| compound | system | functional | remark | result |
|---|---|---|---|---|
| hydroxylated (101) face of α-cristobalite SiO₂ with 4.9 OH nm⁻² present as single silanols | band of the O-H stretch of OH bonded to Hf and Si (one mode per cell) at the reacting site before the step Hf-O-H* + Hf(NMe2)4 → Hf-O-Hf(NMe2)3* + HNMe2 (earlier: HfCl4 binds at O-H and loses Cl as HCl, then H2O replaces the grafted group's Cl with OH, releasing HCl (three times)), 1.6 nm² cell | r2SCAN+rVV10 | such values missed their lab check in r2SCAN+rVV10 | harmonic vibrational wavenumber ν̃ 3693 cm⁻¹; Morse estimate of the anharmonic vibrational wave number 3501 cm⁻¹; harmonic wavenumber ν̃ of the deuterated analogue (D instead of H) 2688 cm⁻¹ |
| 2×1-reconstructed (100) face of silicon with one hydrogen atom chemisorbed on every dimer atom | band of the C-C stretch of CH bonded to two C and Ru (mixed with the bend of CH bonded to two C and Ru; the 2nd highest in wavenumber of 3 such; one mode per cell) at the reacting site after the step Si-H* + Ru(EtCp)(dmpd) → Si-Ru(EtCp)* + Hdmpd (dmpd = 2,4-dimethylpentadienyl), 1.2 nm² cell | rev-vdW-DF2 | the product may have lower forms | harmonic vibrational wavenumber ν̃ 1385 cm⁻¹ |
| HfO₂(1̄11) (monoclinic, hydroxylated, terminal OH 2.3/nm², bridging OH 2.3/nm²) | band of the bend of OH bonded to two Hf (the lower in wavenumber of 2 such; one mode per cell) at the reacting site after the step O-H* + ZrCl4 → O-ZrCl3* + HCl, 1.3 nm² cell | rev-vdW-DF2 | such values missed their lab check in r2SCAN+rVV10; the product may have lower forms | harmonic vibrational wavenumber ν̃ 930 cm⁻¹ |
| β-Si₃N₄(0001) (NH₂: 6.0 nm⁻², NH: 6.0 nm⁻²) | band of the bend of CH bonded to two C (the 3rd highest in wavenumber of 9 such; 2 modes per cell) at the reacting site after the step N-H* + SiPh(OMe)3 → N-SiPh(OMe)2* + MeOH, 1.5 nm² cell | PBEsol | such values missed their lab check in r2SCAN+rVV10; the product may have lower forms | ω_harm (intensity-weighted mean) 1161 cm⁻¹ |
| wurtzite GaN | pair made of Mn incorporated on the Ga sublattice and P incorporated on the N sublattice (Mn_Ga–P_N), charge +2, C3v symmetry, local vibrational mode: the highest of 2, mainly a stretch of Mn-P, in a phonon gap | PBEsol at r2SCAN's lattice | its lab check passed, but had no case like this | ω_harm 456 cm⁻¹ |
| clean Ru(0001) | band of the skeletal bend at Ru bonded to C and 9 Ru (mixed with the skeletal bend at CH2 bonded to C and three Ru; antisymmetric Ru-C stretch of CH2 bonded to C and three Ru; 2 modes per cell) at the reacting site after the step ZnEt* → Zn* + Et* (earlier: ZnEt2 dissociates at its bond to Et), 1.0 nm² cell | PBEsol | such values missed their lab check in r2SCAN+rVV10; the product may have lower forms | ω_harm (intensity-weighted mean) 333 cm⁻¹ |